tetragonal Ba₂SnTiO₆ (space group P4/mmm) (biaxially strained by +0.5% in the (110) plane) was studied in DFT-PBEsol, where its out-of-plane strain normal to (110) equals -0.304 %.
Within DFT-PBE, NbZrO4 (space group P-4m2) (-1.5% biaxial strain in the (110) plane) is found to have an out-of-plane strain normal to (110) of 0.830 %.
Within DFT-PBEsol, cubic Fe (elemental iron) (space group Fm3̄m) (biaxially strained by +3% in the (110) plane) (remark: doubtful) is found to have an out-of-plane strain normal to (110) of -0.701 %.
InGa4As5 (space group I-4m2) (-1% biaxial strain in the (110) plane) was studied in DFT-PBEsol, where its out-of-plane strain normal to (110) equals 0.944 %.
Within DFT-PBEsol, tetragonal TiTaRu₂ (space group P4/mmm) (biaxially strained by -1% in the (110) plane) is found to have an out-of-plane strain normal to (110) of 1.102 %.
Li2Fe2PAs (space group P4mm) (+3% biaxial strain in the (110) plane) was studied in DFT-PBEsol, where its out-of-plane strain normal to (110) equals -0.895 %.
tetragonal SrLaGaO₄ (strontium lanthanum gallate) (space group I4mm) (biaxially strained by +0.5% in the (110) plane) was studied in DFT-PBEsol, where its out-of-plane strain normal to (110) equals -0.410 %.
tetragonal zirconium oxide (biaxially strained by -3.6% in the (110) plane) was studied in DFT-PBE, where its out-of-plane strain normal to (110) equals 1.471 %.